First-principles data

When the reaction SiH3CH3(g) → SiH2CH3* + H* (dissociative adsorption; SiH2CH3 goes to the Ge atom and H to the Si atom) at neighbouring atoms of two dimers in one row (bare Si and bare Ge) on bare silicon (001) wafer surface, 2×1 reconstructed (surface supercell of 2.36 nm²) is calculated with r2SCAN+rVV10 (remark: a state with two lone dangling bonds may have a lower, spin-polarized form), the length of the newly formed Si-Ge bond in the product is 2.37 angstrom and the length of the newly formed H-Si bond in the product is 1.49 angstrom. When the reaction SiH2Cl2(g) + H* → SiH2Cl* + HCl(g) (exchange with a surface group; the two bonds swap partners) at a surface Ge atom on H-covered Ge(001)-2×1 (2.56 nm² cell) is calculated with r2SCAN+rVV10, the length of the newly formed Si-Ge bond in the product is 2.37 angstrom.